{"formula": "W grain-boundary diffusion in the (20-21)[1-210] symmetric tilt GB of HCP Ru", "xc": "RPBE", "remark": "the same calculation in r2SCAN missed its lab check", "energy of the segregated solute minus that at its most stable site in bulk Ru [eV]": -0.19}